Task: estimate the LDA result for Ca3W2N6 (I4/mmm) (remark: doubtful: it includes the strain energy of another functional's geometry).
Answer: formation energy -1.5 eV atom⁻¹